compound, space group, case, method, remark, result
IrCo3Ag3Cu, P-4m2, "substitutional In on the Ir site (In(Ir)), 1 in every 4 substituted", DFT-PBEsol, -, energy of substitution -1.2 eV
LaAu2ZnGa2, P-3m1, "(11-20) surface, 6.6 Å film", DFT-r2SCAN, -, E_vac − EF 4.0 eV
Y25Sb5Se18Cl2, P1, long dopant–dopant distance, DFT-r2SCAN, -, D(E) averaged from about 0.4 eV below to about 0.4 eV above EF 0.473 states/eV per atom
Sc2Pt3CuSi4, P-4m2, "neutral Pt vacancy (V(Pt)) (12-fold site), 40-site supercell", DFT-HSE06, -, D(E) averaged from about 0.4 eV below to about 0.4 eV above EF 0.344 states/eV per atom
La3Ni4Ga2, C2/m, "(010) surface, 4.2 Å film", DFT-r2SCAN, -, computed VBM–CBM gap 0.0 eV
VTiSi4, F222, "(110) surface plane, slab thickness = 6.0 Å", rMS-RPBEl, -, D(E) averaged from about 0.2 eV below to about 0.2 eV above EF 0.481 states/eV per atom; DOS spin polarization near EF 28.87 %; maximum local spin moment 1.470 Bohr magnetons
MnAl4, -, "slab cut parallel to the (110) plane, approximately 9 Å thick, {210} in cubic notation", DFT-PBEsol, -, E_vac − EF 4.1 eV
La3Pd2Ge4, C2/m, -, PET-MAD-S 1.6 (machine-learned potential), -, compression modulus 73 GPa
Au2In3, P-3m1, -, r2SCAN+SOC, -, D(E) averaged from about 0.4 eV below to about 0.4 eV above EF 0.352 states/eV per atom
Cs2CuMnCl6, I4/mmm, -, SevenNet-0 (machine-learned potential), -, cell volume per atom 29 Å3/atom
ErCuGe, P63mc, -, DFT-PBEsol, -, net magnetic moment μ 0.9 Bohr magnetons per atom
Sr9In3O2, P-3m1, "neutral interstitial In (In(i)), 28-site supercell", DFT-PBEsol, -, D(E) averaged from about 0.4 eV below to about 0.4 eV above EF 0.862 states/eV per atom
Sn3Se4, R-3m, -, OFR2, -, D(E) averaged from about 0.2 eV below to about 0.2 eV above EF 0.440 states/eV per atom
CaGaI3, C2/m, "(110) surface plane, slab thickness = 19.4 Å", DFT-r2SCAN, -, mean nearest-neighbour distance 3.096 Å; film thickness measured between the outermost atomic centers 18.93 Å; minimum nearest-neighbour distance 2.895 Å
Hf6NiSe2, P31m, "neutral interstitial Ni (Ni(i)), pure-element reservoirs, 27-atom supercell", TM, doubtful: it includes the strain energy of another functional's geometry, E_f 1.1 eV
V6Mo5In, Immm, -, r2SCAN+rVV10, -, cell volume per atom 15 Å3/atom
Ir2RhNiAl4, P4mm, "neutral Al vacancy (V(Al)) (next to 6 Al, 4 Ir and 4 Ni), 32-site supercell", DFT-PBEsol, -, D(E) averaged from about 0.4 eV below to about 0.4 eV above EF 0.290 states/eV per atom
ordered Ga0.5Al0.5Sb, C222, "substitutional Si on the Sb site (Si(Sb)), 1 in every 16 substituted", DFT-PBEsol, -, D(E) averaged from about 0.4 eV below to about 0.4 eV above EF 0.358 states/eV per atom
Cd9Al2Zn13O24, P31m, middle dopant–dopant configuration, DFT-r2SCAN, "doubtful: the moment doesn't fit the electron count, so bands are partly filled on this k-mesh", total magnetization of the cell 0.855 Bohr magnetons; maximum local spin moment 0.029 Bohr magnetons
ordered AgCl0.5Br0.5, Fmm2, "(010) surface plane, slab thickness = 17.7 Å", WC, doubtful: it includes the strain energy of another functional's geometry, surface energy σ 0.1 J/m²
Y2HfP3, I4/mmm, "(001) surface plane, slab thickness = 16.3 Å", DFT-HSE06, -, D(E) averaged from about 0.2 eV below to about 0.2 eV above EF 0.249 states/eV per atom
HfAgCuIn, -, "slab cut parallel to the (110) plane, with a thickness of about 14 Å", DFT-r2SCAN, -, D(E) averaged from about 0.2 eV below to about 0.2 eV above EF 0.386 states/eV per atom
KNaCu2Te2, P-3m1, "(11-20) surface, 8.8 Å film", HISS, doubtful: it includes the strain energy of another functional's geometry, surface energy σ 0.4 J/m²
Y2IrRh3Ge4, C222, "substitutional Bi on the Ge site (Bi(Ge)) (next to 1 Ge and 4 Rh), 1 in every 12 substituted", DFT-HSE06, doubtful: it includes the strain energy of another functional's geometry, energy of substitution 2.0 eV
La3Pt2NiIn3, P-62m, "(10-10) surface, 6.6 Å film", DFT-HSE06, doubtful: it includes the strain energy of another functional's geometry, surface energy σ 1.1 J/m²
TiVO3, R32, "neutral Ti-on-V antisite, 40-atom cell", DFT (LDA), -, total magnetization of the cell 1 Bohr magnetons; maximum local spin moment 1.990 Bohr magnetons
Mg2LaPt2, I4/mmm, "substitutional Au on the Pt site (Au(Pt)), 1 in every 10 substituted", r2SCAN+rVV10, -, D(E) averaged from about 0.4 eV below to about 0.4 eV above EF 0.456 states/eV per atom
CoRhF6, R-3, "(11-20) surface, 9.9 Å film", CHGNet 0.3.0 (machine-learned potential), -, surface energy σ 0.5 J/m²
Fe6CoPt2Ni, P4mm, "(110) surface plane, slab thickness = 3.8 Å", DFT-PBEsol, -, D(E) averaged from about 0.2 eV below to about 0.2 eV above EF 0.942 states/eV per atom; DOS spin polarization near EF -58.56 %; maximum local spin moment 3.117 Bohr magnetons
BaMg6Au4, P-6m2, -, DFT-r2SCAN, -, cell volume per atom 22 Å3/atom
CaZn2AlSi, Imm2, "(010) surface plane, slab thickness = 12.3 Å", DFT-HSE06, doubtful: it includes the strain energy of another functional's geometry, surface energy σ 1.0 J/m²
Zn6TeS5, P31m, -, Stillinger-Weber (force field), -, compression modulus 76 GPa